First-principles data

Calculations on a neutral H interstitial in U2SbN2 [I4/mmm] (25-atom cell) with rVV10 yield a density of states within about 0.4 eV of the Fermi level of 1.309 states/eV per atom, a spin polarisation near the Fermi level of 84.12 %, a net spin moment of the cell of 14 μB and a largest spin moment on one atom of 1.177 μB.

Calculations on a Pd dopant on an Ag site in AgInGa5 [P4/mmm] (site fraction 1/8) with DFT (r2SCAN) yield a substitution energy of -1.3 eV.

With hybrid DFT (HSE06), we obtain for the (010) surface of Al5P3As2 [Cm] (3.9 Å film) a surface energy of 0.7 J/m².

With DFT-PBEsol, we obtain for a (0001)-oriented surface of Ti3In2 [R-3m] (9.8 Å thick film) a density of states within about 0.2 eV of the Fermi level of 0.975 states/eV per atom, a spin polarisation near the Fermi level of -10.14 % and a largest spin moment on one atom of 0.634 μB.